First-principles data

* Ru3V2Ta (space group No. 123): r2SCAN field gradient Vzz (Ta) -5.09 ×10²¹ V/m², field gradient's asymmetry (Ta) 0.00, quadrupole coupling size (Ta) 390 MHz, highest NQR line (Ta) 83.7 MHz, field gradient Vzz (V) 1.57 ×10²¹ V/m², field gradient's asymmetry (V) 0.00
* Mo3WTe2Se6 (space group No. 156): HSE06 calculated least direct gap 1.04 eV, calculated band gap with spin-orbit coupling 0.86 eV, calculated least direct gap with spin-orbit coupling 0.86 eV
* YAg8Zn4 (space group I4/mmm): r2SCAN interband ε2 (0.5 eV) 91, interband ε2 (0.75 eV) 71, interband ε2 (1 eV) 49, interband ε2 (1.25 eV) 34, interband ε2 (1.5 eV) 18, interband ε2 (2 eV) 10
* MoSn2RbF8 (space group No. 2): r2SCAN+U electron density of states mass 0.91 m_e, effective density of conduction states at 300 K 2.2e+19 per cm³, distance to the next conduction band of its spin 0.38 eV, hole mass 23 m_e, hole density of states mass 13 m_e, effective density of valence states at 300 K 1.2e+21 per cm³
* PdLaSb (space group No. 194), 121Sb Mössbauer parameters: r2SCAN+rVV10 isomer shift against InSb (Sb) 2.01 mm/s, quadrupole coupling (Sb) 4.14 mm/s, field gradient Vzz (Sb) -9.43 ×10²¹ V/m², field gradient's asymmetry (Sb) 0.00
* RhMg4Sc5 (space group No. 123): r2SCAN states at the Fermi level per eV per atom of its element (Sc 3d) 1.14, states at the Fermi level per eV per atom of its element (Rh 4d) 0.56
* Cs2CuHgCl6 (space group I4/mmm): r2SCAN+rVV10 sizes of spin moments (with spin-orbit coupling, Cu) 0.53 μB
* Fr2NaMoF6 (space group Fm-3m): r2SCAN+U energy above hull 0.0 meV/atom, density 6.23 g/cm³, formation energy with spin-orbit coupling -2.982 eV/atom